The point defect Vac(Th)^{×} in trigonal Al1 Rh1 Th1 (#157) (relative to the pure elements, supercell of 27 atoms) was studied in PBEsol, where its E_f equals 3.9 eV. The (100) face of tetragonal rutile tin dioxide (9.7-Å-thick slab) was studied in PBE, where its surface formation energy equals 1.1 J/m^2. Within PBE0@PBE, trigonal Bi2 Ge2 Se5 (#164) (remark: doubtful: the k-mesh, or the interpolation on it, may be too coarse) is found to have a calculated band gap E_g of 1.3 eV. Within optB88-vdW, the (001) surface of LaSbTe (P4/nmm) (9.4 Å film) (remark: doubtful: it includes the strain energy of another functional's geometry) is found to have a surface formation energy of 0.4 J/m^2. The (001) surface of ZnWO4 (P2/c) (5.0 Å film) was studied in PBE, where its surface formation energy equals 0.4 J/m^2. Within optB88-vdW, the point defect Br(Te) (next to 6 Ge) in trigonal Au1 Ge2 Sb1 Te5 (#156) (substituted fraction x = 1/20) (remark: doubtful: it includes the strain energy of another functional's geometry) is found to have a substitution energy E_sub of -1.3 eV. Within PW91, tetragonal Bi1 Nb1 (#109) is found to have a mean atomic volume of 24 Å³ per atom. Within optB88-vdW, the (100) face of tetragonal tin antimonide (SnSb) (#119) (15.1-Å-thick slab) is found to have a work function of 4.3 eV. Within r²SCAN+rVV10, a sheet of C (Fmmm) (5 layers) (remark: doubtful) is found to have a cleavage energy E_cl of 0.5 J/m^2. The (110) face of cubic thallium iodide (TlI) (#225) (12.6-Å-thick slab) was studied in PBE0@PBE, where its calculated band gap E_g equals 3.5 eV. In the lab, bulk TlI (Cmcm) shows a band gap of 2.79 eV. Within r2SCAN, the (10-10) face of 2H-gallium antimonide (3.8-Å-thick slab) is found to have an electron affinity χ of 3.7 eV. Measurements on GaSb (zinc blende, F-43m) find an electron affinity of 4.06 eV. The (0001) face of hexagonal In2 Pt3 (#194) (20.6-Å-thick slab) was studied in PW91, where its work function equals 4.8 eV.